{"formula": "densified SiO2 glass", "case": "one Xe atom, at one cell's bottleneck, in a ring of 7 Si and 7 O atoms, centred 1.89 Å from the nearest atom of the undisturbed glass, closest contact Xe to O 2.73 Å", "xc": "rev-vdW-DF2 on r²SCAN+rVV10 geometries", "remark": "not checked against measurements; the glass is a bond-switching model", "overall permeation barrier along the optimal minimum-energy path (MEP) through the glass, referenced to the isolated gas species [eV]": 4.39, "percolation barrier for diffusion through the glass, measured from the deepest site [eV]": 3.51}